DFT results

r2SCAN+rVV10 run on In-doped wurtzite AlN with In on 50% of cation sites, fully relaxed Al₂₄In₂₄N₄₈ supercell, one special quasi-random structure finished: CN_eff(Al) = 4.0, average bond length of Al = 1.915 Å, CN_eff(In) = 4.0, average bond length of In = 2.137 Å, CN_eff(N) = 3.6, average bond length of N = 1.992 Å
r2SCAN+rVV10 run on h-BN-like AlN with 45.8% Sc substitution on the cation sublattice, layers constrained to be planar, fully relaxed Al₂₆Sc₂₂N₄₈ supercell, one special quasi-random structure finished: CN_eff(Al) = 4.5, average bond length of Al = 1.986 Å, CN_eff(Sc) = 4.8, average bond length of Sc = 2.120 Å, CN_eff(N) = 4.6, average bond length of N = 2.040 Å
r2SCAN+rVV10 run on Sc-doped wurtzite AlN with Sc on 33.3% of cation sites, (0001) epitaxial film, +2% biaxial strain, alloy modeled by one Al₃₂Sc₁₆N₄₈ SQS finished: CN_eff(Al) = 4.0, average bond length of Al = 1.920 Å, CN_eff(Sc) = 4.1, average bond length of Sc = 2.096 Å, CN_eff(N) = 3.8, average bond length of N = 1.960 Å
r2SCAN+rVV10 run on non-polar orthorhombic (Pbcn) HfO2 with Al on 3.12% of the cation sites, Sc on 3.12% of the cation sites and compensating vacancies on 1.56% of the O sites, stress-free, one quasi-random Hf30AlScO63 cell finished: CN_eff(Al) = 4.8, average bond length of Al = 1.870 Å, CN_eff(Hf) = 5.8, average bond length of Hf = 2.077 Å, CN_eff(Sc) = 5.9, average bond length of Sc = 2.103 Å